First-principles data

| Formula | Symmetry | Case | Method | Remark | Result |
|---|---|---|---|---|---|
| Cu4BaAs2 | R-3m | (10-10) surface plane, d_slab = 3.6 Å | HSE06 | - | DOS near E_F (about ±0.2 eV) 0.244 states/eV per atom |
| RhGa4 | P-421c | (101) surface, 7.9 Å film | PBEsol | doubtful | DOS near E_F (about ±0.2 eV) 0.243 states/eV per atom |
| Cu2GeTe3 | Imm2 | (010) surface plane, d_slab = 12.6 Å | HSE06 | - | DOS near E_F (about ±0.2 eV) 0.064 states/eV per atom |
| Cu2Au3 | C2/m | (001) surface plane, d_slab = 4.5 Å | optB88-vdW | doubtful: the k-mesh, or the interpolation on it, may be too coarse | DOS near E_F (about ±0.2 eV) 0.275 states/eV per atom |
| PtRu6Nb5 | Immm | (001) surface plane, d_slab = 6.3 Å | PBEsol | - | DOS near E_F (about ±0.2 eV) 1.075 states/eV per atom |
| Y4PdCu2Zn | R-3m | - | HSE06 | - | DOS near E_F (about ±0.2 eV) 0.467 states/eV per atom |
| PdLaMg2 | Cmcm | - | r2SCAN+SOC | - | DOS near E_F (about ±0.2 eV) 0.540 states/eV per atom |
| CuNiCo2 | R3m | (11-20) surface plane, d_slab = 4.9 Å | PBEsol | - | DOS near E_F (about ±0.2 eV) 1.036 states/eV per atom; spin polarisation near the Fermi level -65.93 %; maximum spin magnetic moment on a single atom 1.893 μB |
| AlAg2 | P4/nmm | (100) surface plane, d_slab = 8.6 Å | HSE06 | - | DOS near E_F (about ±0.2 eV) 0.268 states/eV per atom |
| Ru3Sc3Ge2Si | P-62m | (10-10) surface plane, d_slab = 12.0 Å | HSE06 | - | DOS near E_F (about ±0.2 eV) 0.259 states/eV per atom |
| Ag2Au5 | C2/c | (001) surface plane, d_slab = 7.5 Å | r2SCAN+SOC | - | DOS near E_F (about ±0.2 eV) 0.304 states/eV per atom |
| CoMn5 | P-62m | (10-10) surface plane, d_slab = 14.7 Å | vdW-DF3-opt2 | - | DOS near E_F (about ±0.2 eV) 1.341 states/eV per atom |
| NiRu | P3m1 | (11-20) surface plane, d_slab = 7.9 Å | r2SCAN | - | DOS near E_F (about ±0.2 eV) 1.580 states/eV per atom |
| Ta3Mo5 | I4mm | (100) surface, 4.5 Å film | PBEsol | - | DOS near E_F (about ±0.2 eV) 1.231 states/eV per atom |
| Sn2NbS4Se2 | C2/m | isolated sheet, 1 layer thick | r2SCAN+D3(BJ) | - | DOS near E_F (about ±0.2 eV) 0.214 states/eV per atom |
| Cu2Ni | P-3m1 | (10-11) surface plane, d_slab = 10.2 Å | r2SCAN | - | DOS near E_F (about ±0.2 eV) 0.650 states/eV per atom |
| L12 CuPd3 | - | (311) surface plane, d_slab = 11.5 Å | r2SCAN | doubtful | DOS near E_F (about ±0.2 eV) 1.042 states/eV per atom |
| Ti5Ge | Cmmm | (100) surface plane, d_slab = 7.8 Å | PBEsol | - | DOS near E_F (about ±0.2 eV) 1.357 states/eV per atom |
| LaCu2GaGe | P4/nmm | (100) surface, 4.2 Å film | HSE06 | - | DOS near E_F (about ±0.2 eV) 0.728 states/eV per atom |
| FeNi | I41/amd | (101) surface plane, d_slab = 12.5 Å | HSE06 | - | DOS near E_F (about ±0.2 eV) 0.234 states/eV per atom; spin polarisation near the Fermi level -9.50 %; maximum spin magnetic moment on a single atom 3.344 μB |
| Sc3Te2Se2 | C2/m | - | PBEsol | - | DOS near E_F (about ±0.2 eV) 0.322 states/eV per atom |
| Hf5C4N | C2/m | (100) surface plane, d_slab = 4.7 Å | r2SCAN | - | DOS near E_F (about ±0.2 eV) 0.830 states/eV per atom |
| AlCo3Sc2 | - | slab cut parallel to the (10-10) plane, around 9 Å in thickness, indices relative to the ordered structure's axes | GAM | - | DOS near E_F (about ±0.2 eV) 1.425 states/eV per atom; spin polarisation near the Fermi level -50.25 %; maximum spin magnetic moment on a single atom 1.356 μB |
| Y3AsS2 | Immm | (100) surface plane, d_slab = 3.9 Å | mBEEF | - | DOS near E_F (about ±0.2 eV) 0.852 states/eV per atom |
| AlSb | Cm | - | HISS | doubtful | DOS near E_F (about ±0.2 eV) 0.233 states/eV per atom |
| Zn3YMg3 | P63/m | (0001) surface plane, d_slab = 4.5 Å | r2SCAN | doubtful | DOS near E_F (about ±0.2 eV) 0.416 states/eV per atom |
| GaAu2Y3Mg3 | P-62m | (10-10) surface plane, d_slab = 13.1 Å | optB88-vdW | - | DOS near E_F (about ±0.2 eV) 0.741 states/eV per atom |
| TaZrC2 | P4/nmm | - | HSE06 | - | DOS near E_F (about ±0.2 eV) 0.190 states/eV per atom |
| Mo2W3Ta2 | - | slab cut parallel to the (10-11) plane, around 11 Å in thickness, indices relative to the ordered structure's axes, outermost Ta exchanged for Al | HSE06 | - | DOS near E_F (about ±0.2 eV) 0.428 states/eV per atom |
| In4PdPt2 | R-3m | (10-11) surface plane, d_slab = 7.2 Å | PBEsol | doubtful: the k-mesh, or the interpolation on it, may be too coarse | DOS near E_F (about ±0.2 eV) 0.440 states/eV per atom |
| CaCuPtGe2 | I-4m2 | (100) surface, 6.3 Å film | HSE06 | doubtful | DOS near E_F (about ±0.2 eV) 0.472 states/eV per atom |
| TaNb2C3 | P4/nmm | (100) surface, 6.3 Å film | HISS+SOC | - | DOS near E_F (about ±0.2 eV) 0.310 states/eV per atom |